First-principles data

SCAN predicts that TiSnGe2O8 (Immm) (remark: doubtful: it includes the strain energy of another functional's geometry) has a mixing energy relative to SnGeO4 and TiGeO4 in the Cmmm structure of 17.07 meV per atom.